Calculated properties

Formula & Space group & Case & Functional & Remark & Result \\
\hline
RbMnF4 & P21/c, No. 14 & - & r²SCAN+U & - & mean phonon frequency (Rb) 82 cm-1; mean phonon frequency (Mn) 301 cm-1; mean phonon frequency (F) 277 cm-1 \\
ordered Mg0.125Cd0.875Te & F-43m, No. 216 & - & r²SCAN+rVV10 and r²SCAN & - & electron Frohlich coupling 0.336; electron polaron binding 7.2 meV; electron polaron mass 0.11 m_e; hole Frohlich coupling 0.796; hole polaron binding 17 meV; hole polaron mass 0.75 m_e \\
cubic CsSnCl3 & - & n-type conduction & HSE06+SOC & - & Seebeck coefficient at 900 K (doping 1e+18 per cm³) -470 μV/K; Seebeck coefficient at 900 K (doping 1e+19 per cm³) -291 μV/K; Seebeck coefficient at 900 K (doping 1e+20 per cm³) -152 μV/K \\
weberite Ca2Sb2O7 & - & n-type conduction & HSE06+SOC & - & highest power factor over relaxation time (300 K) 2.4 ×10¹⁰ W/(m K² s); highest power factor over relaxation time (600 K) 6.7 ×10¹⁰ W/(m K² s); highest power factor over relaxation time (900 K) 12 ×10¹⁰ W/(m K² s) \\
Ca3GeSe4 & Pmm2, No. 25 & - & DFT-r2SCAN & signs depend on the cell's orientation & second-harmonic coefficient (d31) -209 pm/V; second-harmonic coefficient (d33) -59.8 pm/V; second-harmonic coefficient (d32) -7.54 pm/V \\
WMo3Te2Se6 & P3m1, No. 156 & at 600 kelvin & r²SCAN+rVV10 & - & lattice thermal conductivity within one 100 nm grain (a) 12 W/(m K); lattice thermal conductivity within one 100 nm grain (b) 12 W/(m K); lattice thermal conductivity within one 100 nm grain (c) 0.28 W/(m K) \\
LaMg3As3 & P63/mmc & - & r²SCAN+SOC & The undoped crystal's own electrons and holes change the coefficient by 10 μV/K or more up to 10¹⁸ per cm³ at 900 K, and the second set's often at heavier doping and lower temperature too. Those values hang on the gap, and on giving electrons and holes the same relaxation time. r2SCAN usually makes a gap too narrow. HSE06 gives these bands a gap of 1.20 eV & undoped Seebeck coefficient (600 K) -526 μV/K; undoped Seebeck coefficient (900 K) -396 μV/K \\
ZnFeCrO4 & Imma, No. 74 & - & DFT-HSE06 & - & electronic permittivity 4.58; refractive index 2.14; birefringence 0.007; reflectance below the gap 0.132; electronic polarisability 9.58 Å³ per formula unit \\
Ti4ON3 & Pm-3m, No. 221 & at 300 kelvin & DFT-r2SCAN & - & cubic forces at classical thermal displacements percent of harmonic 14; four phonon percent of heat carrying phonons scattering 30; tunnelling percent of conductivity 1 \\
CsGdZnTe3 & Cmcm, No. 63 & - & r²SCAN+rVV10 & - & vibrational free energy (50 K) 16 meV/atom; vibrational free energy (100 K) 7 meV/atom; vibrational free energy (200 K) -25 meV/atom; vibrational free energy (298 K) -69 meV/atom; vibrational free energy (600 K) -249 meV/atom; vibrational free energy (1000 K) -547 meV/atom \\
Li2Ni3AsO8 & R-3, No. 148 & at 300 kelvin & r²SCAN+U & - & lattice thermal conductivity (a) 21 W/(m K); lattice thermal conductivity (b) 21 W/(m K); lattice thermal conductivity (c) 26 W/(m K) \\
TaW & Fd-3m, No. 227 & - & DFT-r2SCAN & - & vibrational free energy (50 K) 27 meV/atom; vibrational free energy (100 K) 24 meV/atom; vibrational free energy (200 K) 4 meV/atom; vibrational free energy (298 K) -26 meV/atom; vibrational free energy (600 K) -164 meV/atom; vibrational free energy (1000 K) -407 meV/atom \\
KCrSe2 & R-3m, No. 166 & - & DFT-r2SCAN & - & mean phonon frequency (K) 126 cm-1; mean phonon frequency (Cr) 211 cm-1; mean phonon frequency (Se) 145 cm-1 \\
SrEr2O4 & Pnma, No. 62 & - & DFT-r2SCAN & - & strongest infrared line 263 cm-1; strongest infrared line's intensity 1794 km/mol; total infrared intensity 5296 km/mol; highest polar longitudinal frequency 629 cm-1 \\
Ba2SrB6O12 & R-3c, No. 167 & p-type conduction & HSE06+SOC & - & Seebeck coefficient at 600 K (doping 1e+18 per cm³) 752 μV/K; Seebeck coefficient at 600 K (doping 1e+19 per cm³) 553 μV/K; Seebeck coefficient at 600 K (doping 1e+20 per cm³) 354 μV/K; Seebeck coefficient at 600 K (doping 1e+21 per cm³) 150 μV/K \\
MgPSeS2 & C2/m, No. 12 & at 300 kelvin & r²SCAN+rVV10 & - & lattice thermal conductivity within one 100 nm grain (a) 4.9 W/(m K); lattice thermal conductivity within one 100 nm grain (b) 4.8 W/(m K); lattice thermal conductivity within one 100 nm grain (c) 1.2 W/(m K) \\
NiGeO2 & P1, No. 1 & - & r²SCAN+U and HSE06 & - & ionic permittivity 12.7 \\
Sr2WO5 & C2/c & holes & r²SCAN+SOC & - & Seebeck coefficient at 300 K (doping 1e+18 per cm³) 620 μV/K; Seebeck coefficient at 300 K (doping 1e+19 per cm³) 422 μV/K; Seebeck coefficient at 300 K (doping 1e+20 per cm³) 228 μV/K; Seebeck coefficient at 300 K (doping 1e+21 per cm³) 73 μV/K \\
Sr(OH)2 & Pnma & electrons & r²SCAN+SOC & - & highest power factor over relaxation time (300 K) 2.9 ×10¹⁰ W/(m K² s); highest power factor over relaxation time (600 K) 7.9 ×10¹⁰ W/(m K² s); highest power factor over relaxation time (900 K) 14 ×10¹⁰ W/(m K² s) \\
Zn2TiO4 & P4322, No. 95 & - & DFT-r2SCAN & - & strongest infrared line 272 cm-1; strongest infrared line's intensity 1192 km/mol; total infrared intensity 7035 km/mol; highest polar longitudinal frequency 720 cm-1 \\
MgTa2O6 & Pbcn, No. 60 & n-type conduction & HSE06+SOC & - & highest power factor over relaxation time (300 K) 14 ×10¹⁰ W/(m K² s); highest power factor over relaxation time (600 K) 22 ×10¹⁰ W/(m K² s); highest power factor over relaxation time (900 K) 23 ×10¹⁰ W/(m K² s) \\
Ag3NSeO3 & R3c, No. 161 & - & DFT-r2SCAN & - & static permittivity 9 \\
GaPTeSe3 & P1, No. 1 & - & r²SCAN+rVV10 and r²SCAN & - & largest longitudinal e 0.28 C/m²; largest longitudinal d 9.4 pC/N; largest shear d 20.5 pC/N; size of hydrostatic d 6.5 pC/N; largest longitudinal g 97.2 mV m/N; largest thickness coupling k2 1.7 % \\
HfAsS & Immm, No. 71 & - & DFT-r2SCAN & - & plasma energy (a) 3.1 eV; plasma energy (b) 1.1 eV; plasma energy (c) 0.85 eV \\